{"formula": "ilmenite-type LiNbO3", "sg": "R-3", "xc": "evGW0@r2SCAN", "theoretical maximum gap around the Fermi energy [eV]": 6.143, "theoretical E_gap (HOMO-LUMO) [eV]": 6.143, "expt.": "LiNbO3 (phase not stated): band gap = 4.19 eV (6 K, indirect, optical absorption)"}
{"formula": "trigonal Ta2W2SSe7", "sg": "P3m1, trigonal", "xc": "r2SCAN", "density of states within about 0.4 eV of the Fermi energy [states/eV per atom]": 0.344}
{"formula": "monoclinic SnSi6C", "sg": "Cm, monoclinic", "case": "(010) face, film 7.3 angstroms in thickness", "xc": "TM", "remark": "doubtful: it includes the strain energy of another functional's geometry", "surface energy per unit area [J/m^2]": 1.1}
{"formula": "tetragonal YSi3", "sg": "I4/mmm, tetragonal", "case": "Yb_Y defect (site 1 of 2), 1 in every 8 substituted", "xc": "r2SCAN", "substitutional energy [eV]": 0.0}
{"formula": "tetragonal LaYMg4Cd2", "sg": "P4/mmm, tetragonal", "xc": "SevenNet-0 (machine-learned potential)", "polycrystalline shear modulus in the Voigt-Reuss-Hill approximation [GPa]": 10.66, "Young's modulus (Voigt–Reuss–Hill average) [GPa]": 29.73, "second-order elastic constant C11 [GPa]": 65.62, "second-order elastic constant C12 [GPa]": 33.01, "second-order elastic constant C13 [GPa]": 43.58, "second-order elastic constant C33 [GPa]": 54.42}
{"formula": "SrIrIn2", "case": "thin (001)-oriented layer, approximately 8 Å thick", "xc": "rMS-RPBEl", "remark": "doubtful", "density of states within about 0.2 eV of the Fermi energy [states/eV per atom]": 0.567}
{"formula": "tetragonal LaY2In9", "sg": "P4/mmm, tetragonal", "case": "Ta_Y defect, 1 in every 4 substituted", "xc": "PET-OMat-S (machine-learned potential)", "substitutional energy [eV]": 3.0}
{"formula": "Fr2AsCl5", "sg": "I4mm", "case": "neutral Cl vacancy (site 1 of 2), 32-atom cell, from the pure elements", "xc": "N12", "remark": "doubtful: it includes the strain energy of another functional's geometry", "defect formation enthalpy ΔH_f [eV]": 1.9}
{"formula": "ScTiNi", "sg": "P-62m", "case": "(10-10) surface, 3.6 Å film", "xc": "MS-B86bl", "remark": "doubtful: it includes the strain energy of another functional's geometry", "surface energy per unit area [J/m^2]": 1.8}
{"formula": "Ge3C", "case": "thin (11-20)-oriented layer, slab thickness ca. 7 Å, Miller indices {110} referred to the underlying cubic lattice", "xc": "optPBE-vdW", "work function [eV]": 4.6}
{"formula": "triclinic MnS5F", "sg": "P1, triclinic", "case": "two-dimensional crystal, 1-layer", "xc": "rVV10", "energy of cleavage [J/m^2]": 0.4}
{"formula": "B2 nickel monoaluminide", "case": "Ir_Al defect, 1 in every 16 substituted", "xc": "PBEsol", "substitutional energy [eV]": 1.2}